First-principles data

When a V_N–2F complex near the interface of Si3N4 on the polar GaN faces (Si3N4/GaN interface 1, gallium-polar (0001) orientation of the GaN, 1.4 Å into the GaN) is calculated with HISS (remark: one site in one model; the defect moves or rebonds away from this site; not checked against measurements), the passivation energy referenced to molecular F2 (negative = exothermic, EF at mid-gap of GaN) is -7.70 eV and the passivation reaction energy (negative if exothermic) from 2 HF, releasing H2 (Fermi level at mid-gap of GaN) is -1.62 eV.
We ran hybrid DFT (HSE06) on V_O–F complex near the a-HfO2/a-Al2O3 interface (in the amorphous HfO2, 5.5 Å away from interface 1) (remark: one site in one model; a lower structure may be missing; includes a wider rearrangement of the stack; not checked against measurements) and found that its ΔE of the passivation reaction with F2 molecules as reference, EF = midgap of a-HfO2 (ΔE < 0 exothermic) is -4.39 eV and its passivation reaction energy with HF as source and 1/2 H2 as by-product, EF at mid-gap of amorphous HfO2 (negative if exothermic) is -1.48 eV.
We ran HISS on a (V_O + 2F) defect near the interface of HfSiO4 with the Si(001) substrate (a-HfSiO4, 0.4 Å from interface 1 = upper Si(001) surface in contact with HfSiO4) (remark: one site in one model; not checked against measurements) and found that its passivation energy relative to F2 molecules (negative if exothermic) with the Fermi level at Si midgap is -9.12 eV and its passivation reaction energy (negative if exothermic) from 2 HF, releasing H2 (Fermi level at mid-gap of Si) is -3.04 eV.
When a •N≡Ga3 dangling bond with an added F, near the interface of SiO2 on polar-face Al0.25Ga0.75N (SiO2/Al0.25Ga0.75N interface 2, nitrogen-polar (000-1) orientation of the Al0.25Ga0.75N, 1.1 Å into the Al0.25Ga0.75N) is calculated with hybrid DFT (HSE06) (remark: one site in one model; the site was built around H, so may be tight; a lower structure may be missing; the passivant doesn't stay bonded at the defect; the defect moves or rebonds away from this site; not checked against measurements), the passivation energy referenced to molecular F2 (negative = exothermic, EF at mid-gap of Al0.25Ga0.75N) is -1.12 eV and the ΔE_pass for HF → 1/2 H2 passivation (exothermic < 0), EF at midgap of Al0.25Ga0.75N is 1.79 eV.